compound  system  functional  result
the transition state of the gas-phase protolysis SiI2(CH3)2 + HI → SiI3CH3 + CH4  singlet path  ωB97X-D3(BJ)  Si-C distance (breaking bond) 2.16 angstrom; Mayer bond order (MBO) of the Si–C bond being broken 0.60; H-I distance (breaking bond) 2.15 angstrom; Mayer bond order (MBO) of the H–I bond being broken 0.33; distance between the Si and I atoms of the bond being made 3.02 angstrom; Mayer bond order between the bond-forming Si and I atoms 0.45
insertion reaction SiCl(CH₃)₃ + SiHCl → CH₃SiHClSiCl(CH₃)CH₃ in the gas phase  -  ωB97X-D3(BJ)  distance between the Si and C atoms of the reacting bond in the first reactant 1.86 angstrom; Mayer bond order of the first reactant's reacting silicon–carbon bond 1.15; Hirshfeld charge q_Si in reactant 1 0.39 e